Relaxed structures from a DFT study of C2H5 adsorbed on Ru(0001) precovered with 11.8 F per nm²

They can include metastable forms and reference structures, such as a clean host or a free molecule. Learned potentials proposed many of the starting structures, and made any amorphous part.

A slab (C2F12H5Ru64), relaxed in rev-vdW-DF2 with the first 32 atoms held:
83
Lattice="10.8425 0 0 -5.4212 9.3898 0 0 0 22.5" pbc="T T F"
Ru 0 1.565 6
Ru 2.711 1.565 6
Ru 5.421 1.565 6
Ru 8.132 1.565 6
Ru -1.355 3.912 6
Ru 1.355 3.912 6
Ru 4.066 3.912 6
Ru 6.777 3.912 6
Ru -2.711 6.26 6
Ru 0 6.26 6
Ru 2.711 6.26 6
Ru 5.421 6.26 6
Ru -4.066 8.607 6
Ru -1.355 8.607 6
Ru 1.355 8.607 6
Ru 4.066 8.607 6
Ru 1.355 0.783 8.138
Ru 4.066 0.783 8.138
Ru 6.777 0.783 8.138
Ru 9.487 0.783 8.138
Ru 0 3.13 8.138
Ru 2.711 3.13 8.138
Ru 5.421 3.13 8.138
Ru 8.132 3.13 8.138
Ru -1.355 5.477 8.138
Ru 1.355 5.477 8.138
Ru 4.066 5.477 8.138
Ru 6.777 5.477 8.138
Ru -2.711 7.825 8.138
Ru 0 7.825 8.138
Ru 2.711 7.825 8.138
Ru 5.421 7.825 8.138
Ru 5.423 6.246 10.244
Ru -0.01 1.566 10.311
Ru 2.714 1.562 10.26
Ru 5.424 1.567 10.277
Ru 8.127 1.552 10.261
Ru -1.352 3.902 10.262
Ru 1.357 3.908 10.272
Ru 4.079 3.919 10.269
Ru 6.782 3.935 10.279
Ru 0.003 6.246 10.27
Ru 2.7 6.247 10.317
Ru -2.727 6.254 10.283
Ru -4.061 8.595 10.255
Ru -1.351 8.606 10.256
Ru 1.355 8.601 10.271
Ru 4.063 8.601 10.265
Ru 1.448 0.731 12.311
Ru 9.375 0.703 12.331
Ru 4.094 0.764 12.323
Ru 6.733 0.759 12.329
Ru 2.751 3.114 12.32
Ru 5.446 3.13 12.315
Ru 8.144 3.087 12.311
Ru -1.429 5.46 12.296
Ru 4.184 5.457 12.347
Ru -0.021 7.763 12.312
Ru -2.721 7.862 12.3
Ru 2.721 7.909 12.347
Ru 5.442 7.853 12.298
Ru 0.021 3.229 12.357
Ru 1.259 5.384 12.367
Ru 6.809 5.511 12.534
F -0.032 1.571 13.707
F 2.635 6.296 13.738
F -2.841 9.339 13.95
F 5.405 0.588 13.967
F 5.362 5.528 14.047
F 2.841 9.261 13.984
F 0.391 4.413 14.053
F 8.297 2.748 14.201
F 2.724 3.05 14.214
F 5.498 3.056 14.202
F 0.027 7.393 14.203
F 5.394 8.134 14.191
H -1.642 5.277 14.265
C -2.748 5.549 14.329
H 7.641 4.616 14.698
H -2.216 7.525 15.122
C -2.89 6.684 15.315
H -3.925 7.044 15.388
H -2.614 6.276 16.305

A slab (C2F12H5Ru64), relaxed in rev-vdW-DF2 with the first 32 atoms held:
83
Lattice="10.8425 0 0 -5.4212 9.3898 0 0 0 22.5" pbc="T T F"
Ru 0 1.565 6
Ru 2.711 1.565 6
Ru 5.421 1.565 6
Ru 8.132 1.565 6
Ru -1.355 3.912 6
Ru 1.355 3.912 6
Ru 4.066 3.912 6
Ru 6.777 3.912 6
Ru -2.711 6.26 6
Ru 0 6.26 6
Ru 2.711 6.26 6
Ru 5.421 6.26 6
Ru -4.066 8.607 6
Ru -1.355 8.607 6
Ru 1.355 8.607 6
Ru 4.066 8.607 6
Ru 1.355 0.783 8.138
Ru 4.066 0.783 8.138
Ru 6.777 0.783 8.138
Ru 9.487 0.783 8.138
Ru 0 3.13 8.138
Ru 2.711 3.13 8.138
Ru 5.421 3.13 8.138
Ru 8.132 3.13 8.138
Ru -1.355 5.477 8.138
Ru 1.355 5.477 8.138
Ru 4.066 5.477 8.138
Ru 6.777 5.477 8.138
Ru -2.711 7.825 8.138
Ru 0 7.825 8.138
Ru 2.711 7.825 8.138
Ru 5.421 7.825 8.138
Ru 1.366 8.597 10.249
Ru 0.005 1.555 10.275
Ru 2.715 1.566 10.299
Ru 5.418 1.573 10.285
Ru 8.124 1.559 10.269
Ru -1.357 3.907 10.285
Ru 1.362 3.909 10.284
Ru 4.065 3.907 10.3
Ru 6.781 3.922 10.288
Ru 5.413 6.249 10.264
Ru -2.712 6.25 10.291
Ru -0.002 6.256 10.269
Ru 2.705 6.266 10.29
Ru -4.05 8.6 10.264
Ru -1.358 8.609 10.273
Ru 4.042 8.581 10.271
Ru 1.32 0.748 12.337
Ru 6.758 0.744 12.322
Ru 9.452 0.786 12.29
Ru -0.011 3.122 12.296
Ru 2.714 3.127 12.346
Ru -1.278 5.435 12.35
Ru 1.339 5.485 12.326
Ru 6.704 5.503 12.333
Ru 0.031 7.804 12.311
Ru -2.678 7.89 12.345
Ru 5.418 7.885 12.288
Ru 4.052 0.747 12.356
Ru 5.448 3.114 12.357
Ru 8.137 3.071 12.376
Ru 4.112 5.523 12.366
Ru 2.754 7.84 12.384
F -2.657 6.236 13.817
F 1.347 2.257 13.907
F 4.179 2.344 13.916
F 2.691 4.792 13.908
F 9.311 2.105 13.969
F 6.871 3.413 13.966
F -0.111 4.817 13.978
F 5.399 5.563 14.024
F -5.02 8.921 14.02
F -2.284 9.138 13.999
F 6.601 0.815 14.216
F -0.051 7.662 14.218
C 2.977 8.09 14.541
H 1.875 7.976 14.602
H 3.241 9.151 14.659
H 3.433 6.18 15.505
C 3.694 7.242 15.549
H 4.783 7.363 15.521
H 3.365 7.618 16.539

A slab (C2F12H5Ru64), relaxed in rev-vdW-DF2 with the first 32 atoms held:
83
Lattice="10.8425 0 0 -5.4212 9.3898 0 0 0 22.5" pbc="T T F"
Ru 0 1.565 6
Ru 2.711 1.565 6
Ru 5.421 1.565 6
Ru 8.132 1.565 6
Ru -1.355 3.912 6
Ru 1.355 3.912 6
Ru 4.066 3.912 6
Ru 6.777 3.912 6
Ru -2.711 6.26 6
Ru 0 6.26 6
Ru 2.711 6.26 6
Ru 5.421 6.26 6
Ru -4.066 8.607 6
Ru -1.355 8.607 6
Ru 1.355 8.607 6
Ru 4.066 8.607 6
Ru 1.355 0.783 8.138
Ru 4.066 0.783 8.138
Ru 6.777 0.783 8.138
Ru 9.487 0.783 8.138
Ru 0 3.13 8.138
Ru 2.711 3.13 8.138
Ru 5.421 3.13 8.138
Ru 8.132 3.13 8.138
Ru -1.355 5.477 8.138
Ru 1.355 5.477 8.138
Ru 4.066 5.477 8.138
Ru 6.777 5.477 8.138
Ru -2.711 7.825 8.138
Ru 0 7.825 8.138
Ru 2.711 7.825 8.138
Ru 5.421 7.825 8.138
Ru -0.005 1.56 10.279
Ru 2.718 1.562 10.293
Ru 5.422 1.567 10.281
Ru 8.124 1.562 10.282
Ru -1.37 3.921 10.279
Ru 1.358 3.92 10.28
Ru 4.074 3.91 10.279
Ru 6.777 3.915 10.288
Ru -2.715 6.26 10.288
Ru -0.003 6.267 10.281
Ru 2.71 6.275 10.279
Ru 5.422 6.259 10.29
Ru -4.06 8.601 10.279
Ru -1.357 8.605 10.279
Ru 1.362 8.603 10.256
Ru 4.052 8.598 10.283
Ru 1.328 0.789 12.317
Ru 6.773 0.773 12.33
Ru 9.464 0.789 12.337
Ru 0.001 3.132 12.295
Ru 2.697 3.145 12.32
Ru -1.319 5.468 12.347
Ru 1.346 5.494 12.338
Ru 4.032 5.49 12.328
Ru 6.779 5.474 12.326
Ru 0.01 7.826 12.329
Ru 5.397 7.847 12.326
Ru 4.057 0.777 12.353
Ru 5.4 3.115 12.352
Ru 8.16 3.1 12.351
Ru 2.741 7.815 12.373
Ru -2.704 7.858 12.359
F 4.298 2.212 13.945
F 1.34 2.355 13.908
F -2.684 4.673 13.911
F 5.43 4.656 13.909
F 2.707 4.768 13.933
F -4.019 7.051 13.908
F 5.401 9.362 13.929
F 9.167 2.15 13.98
F 0.001 5.027 13.968
F -2.4 9.212 13.967
F 6.71 0.94 14.23
F -0.132 7.767 14.232
C 2.883 7.794 14.543
H 1.88 7.358 14.696
H 2.822 8.88 14.712
H 3.987 6.056 15.301
H 4.928 7.581 15.304
C 3.929 7.144 15.413
H 3.62 7.335 16.46

A slab (C2F12H5Ru64), relaxed in rev-vdW-DF2 with the first 32 atoms held:
83
Lattice="10.8425 0 0 -5.4212 9.3898 0 0 0 22.5" pbc="T T F"
Ru 0 1.565 6
Ru 2.711 1.565 6
Ru 5.421 1.565 6
Ru 8.132 1.565 6
Ru -1.355 3.912 6
Ru 1.355 3.912 6
Ru 4.066 3.912 6
Ru 6.777 3.912 6
Ru -2.711 6.26 6
Ru 0 6.26 6
Ru 2.711 6.26 6
Ru 5.421 6.26 6
Ru -4.066 8.607 6
Ru -1.355 8.607 6
Ru 1.355 8.607 6
Ru 4.066 8.607 6
Ru 1.355 0.783 8.138
Ru 4.066 0.783 8.138
Ru 6.777 0.783 8.138
Ru 9.487 0.783 8.138
Ru 0 3.13 8.138
Ru 2.711 3.13 8.138
Ru 5.421 3.13 8.138
Ru 8.132 3.13 8.138
Ru -1.355 5.477 8.138
Ru 1.355 5.477 8.138
Ru 4.066 5.477 8.138
Ru 6.777 5.477 8.138
Ru -2.711 7.825 8.138
Ru 0 7.825 8.138
Ru 2.711 7.825 8.138
Ru 5.421 7.825 8.138
Ru 0.006 1.558 10.276
Ru 2.706 1.568 10.271
Ru 5.423 1.575 10.259
Ru 8.138 1.567 10.267
Ru -1.353 3.911 10.282
Ru 1.364 3.911 10.276
Ru 4.061 3.915 10.311
Ru 6.781 3.899 10.269
Ru -2.697 6.263 10.269
Ru 0.002 6.254 10.267
Ru 2.701 6.272 10.271
Ru 5.415 6.263 10.255
Ru -4.071 8.61 10.311
Ru -1.363 8.601 10.259
Ru 1.365 8.602 10.277
Ru 4.051 8.61 10.271
Ru 4.115 0.754 12.308
Ru 6.786 0.779 12.278
Ru 9.482 0.799 12.336
Ru -0.001 3.131 12.313
Ru 5.497 3.076 12.347
Ru 8.135 3.171 12.344
Ru -1.389 5.454 12.344
Ru 1.339 5.473 12.336
Ru 6.742 5.497 12.296
Ru 4.055 5.57 12.309
Ru -2.626 7.786 12.346
Ru 0.008 7.818 12.278
Ru 5.335 7.788 12.309
Ru 1.398 0.874 12.381
Ru 2.653 3.048 12.381
Ru 2.708 7.826 12.459
F 4.045 3.961 13.759
F -4.119 8.601 13.759
F 4.061 7.045 13.949
F 2.039 1.953 14.041
F 6.671 2.483 13.989
F -2.183 4.391 13.981
F -1.525 7.068 13.989
H 6.74 0.27 14.243
F 4.27 0.666 14.216
F 9.555 0.753 14.244
F -0.078 3.174 14.194
F 1.415 5.432 14.244
F 6.427 5.679 14.173
H 0.424 8.119 14.244
C 1.467 8.544 14.155
C 2.133 8.158 15.477
H 2.215 7.071 15.58
H 3.116 8.631 15.58
H 1.48 8.535 16.284

A slab (C2F12H5Ru64), relaxed in rev-vdW-DF2 with the first 32 atoms held:
83
Lattice="10.8425 0 0 -5.4212 9.3898 0 0 0 22.5" pbc="T T F"
Ru 0 1.565 6
Ru 2.711 1.565 6
Ru 5.421 1.565 6
Ru 8.132 1.565 6
Ru -1.355 3.912 6
Ru 1.355 3.912 6
Ru 4.066 3.912 6
Ru 6.777 3.912 6
Ru -2.711 6.26 6
Ru 0 6.26 6
Ru 2.711 6.26 6
Ru 5.421 6.26 6
Ru -4.066 8.607 6
Ru -1.355 8.607 6
Ru 1.355 8.607 6
Ru 4.066 8.607 6
Ru 1.355 0.783 8.138
Ru 4.066 0.783 8.138
Ru 6.777 0.783 8.138
Ru 9.487 0.783 8.138
Ru 0 3.13 8.138
Ru 2.711 3.13 8.138
Ru 5.421 3.13 8.138
Ru 8.132 3.13 8.138
Ru -1.355 5.477 8.138
Ru 1.355 5.477 8.138
Ru 4.066 5.477 8.138
Ru 6.777 5.477 8.138
Ru -2.711 7.825 8.138
Ru 0 7.825 8.138
Ru 2.711 7.825 8.138
Ru 5.421 7.825 8.138
Ru -0.002 1.585 10.249
Ru 2.728 1.578 10.258
Ru 5.422 1.577 10.317
Ru 8.135 1.561 10.261
Ru -1.342 3.914 10.258
Ru 1.342 3.903 10.275
Ru 4.069 3.917 10.268
Ru 6.775 3.92 10.271
Ru -2.71 6.278 10.314
Ru 0.008 6.253 10.265
Ru 2.71 6.264 10.278
Ru 5.429 6.261 10.267
Ru -4.053 8.611 10.257
Ru -1.35 8.613 10.271
Ru 1.366 8.606 10.264
Ru 4.058 8.597 10.271
Ru 6.877 0.708 12.331
Ru 1.345 0.85 12.255
Ru 9.513 0.815 12.281
Ru 2.725 3.139 12.331
Ru 8.112 3.086 12.307
Ru 5.423 3.278 12.347
Ru -1.289 5.401 12.333
Ru 1.367 5.465 12.316
Ru 4.057 5.526 12.303
Ru 0.011 7.799 12.318
Ru 5.471 7.867 12.306
Ru 3.985 0.726 12.352
Ru 6.706 5.424 12.358
Ru 2.738 7.854 12.432
Ru -2.688 7.966 12.358
Ru -0.04 3.128 12.512
F 5.395 1.613 13.701
F -2.779 6.327 13.734
F -0.74 4.391 14.031
F 5.667 4.586 14.011
F 3.568 6.701 13.967
F -2.342 9.237 14.039
F 2.375 9.228 14.027
C 0.081 1.634 14.12
H 0.982 0.923 14.163
H 10.025 0.93 14.214
F 7.93 2.928 14.211
F 2.924 3.07 14.236
F 1.455 5.474 14.203
F -0.042 7.809 14.211
F 5.788 7.986 14.205
C 0.145 2.323 15.485
H 0.96 3.058 15.515
H -0.811 2.81 15.71
H 0.339 1.55 16.247

A slab (F12Ru64), relaxed in rev-vdW-DF2 with the first 32 atoms held:
76
Lattice="10.8425 0 0 -5.4212 9.3898 0 0 0 22.5" pbc="T T F"
Ru 0 1.565 6
Ru 2.711 1.565 6
Ru 5.421 1.565 6
Ru 8.132 1.565 6
Ru -1.355 3.912 6
Ru 1.355 3.912 6
Ru 4.066 3.912 6
Ru 6.777 3.912 6
Ru -2.711 6.26 6
Ru 0 6.26 6
Ru 2.711 6.26 6
Ru 5.421 6.26 6
Ru -4.066 8.607 6
Ru -1.355 8.607 6
Ru 1.355 8.607 6
Ru 4.066 8.607 6
Ru 1.355 0.783 8.138
Ru 4.066 0.783 8.138
Ru 6.777 0.783 8.138
Ru 9.487 0.783 8.138
Ru 0 3.13 8.138
Ru 2.711 3.13 8.138
Ru 5.421 3.13 8.138
Ru 8.132 3.13 8.138
Ru -1.355 5.477 8.138
Ru 1.355 5.477 8.138
Ru 4.066 5.477 8.138
Ru 6.777 5.477 8.138
Ru -2.711 7.825 8.138
Ru 0 7.825 8.138
Ru 2.711 7.825 8.138
Ru 5.421 7.825 8.138
Ru 0.01 1.563 10.284
Ru 2.718 1.57 10.262
Ru 5.424 1.563 10.322
Ru 8.135 1.56 10.259
Ru -1.348 3.912 10.259
Ru 1.358 3.91 10.258
Ru 4.066 3.916 10.273
Ru 6.776 3.917 10.268
Ru -0.003 6.25 10.275
Ru -2.702 6.266 10.325
Ru 2.709 6.259 10.277
Ru 5.42 6.255 10.276
Ru -4.06 8.606 10.261
Ru -1.35 8.608 10.27
Ru 1.359 8.608 10.27
Ru 4.066 8.608 10.252
Ru 3.984 0.74 12.335
Ru 6.891 0.723 12.349
Ru 1.387 0.785 12.293
Ru 9.46 0.785 12.303
Ru 2.692 3.136 12.326
Ru 8.105 3.111 12.304
Ru -0.038 3.15 12.317
Ru 5.414 3.251 12.337
Ru 1.357 5.474 12.314
Ru 0.012 7.819 12.329
Ru 2.744 7.807 12.314
Ru -2.698 7.927 12.336
Ru 5.444 7.874 12.306
Ru -1.292 5.381 12.386
Ru 6.713 5.434 12.351
Ru 4.058 5.515 12.356
F 5.384 1.583 13.725
F -2.752 6.305 13.773
F 2.706 0.075 13.95
F 8.25 0.326 13.986
F -0.637 4.135 14.02
F 5.482 4.657 13.97
F 3.515 6.794 13.97
F 2.756 3.039 14.223
F 7.834 3.068 14.187
F 1.41 5.521 14.192
F -0.078 7.927 14.222
F 5.742 8.113 14.182
